| Compound | Case | Method | Remark | ¹¹⁵In quadrupolar coupling constant C_Q [MHz] |
|---|---|---|---|---|
| amorphous In-Ga-Zn oxide (In:Ga:Zn = 3:1:1) | In atom (bonded to 5 O; 3.97 Å from the defect) at interstitial H (charge -1; as a hydroxyl; nearest metals Zn at 2.3 Å, Zn at 2.4 Å, Ga at 2.5 Å, Ga at 2.6 Å and In at 2.6 Å) | LAK on r²SCAN geometries | such values missed their lab check, which had only other elements; a learned potential made the glass; it may ionize in a larger cell; metals trap two of the electrons, and in HSE06 such forms are almost never as stable as charge +1 | -105 |
| a-InGaZnO$_4$ (cooling rate 3 K/ps) | In atom (bonded to 5 O at 2.05 to 2.18 Å), quenched structure 3, no defects | r²SCAN with semicore states | such values missed their lab check, which had only other elements; a learned potential made the glass | 166 |